DFT results

monoclinic USrBr6 (space group C2/c); r2SCAN+rVV10 shifted to the HSE06 gap; refractive index at 589 nm (at 34° from c) 1.77; refractive index at 589 nm (at 22° from a) 1.79; refractive index at 589 nm (along b) 1.80
K2BaBiH (space group P4/mmm); r2SCAN shifted to the HSE06 gap + SOC; refractive index at 589 nm (across c) 3.29; refractive index at 589 nm (along c) 3.00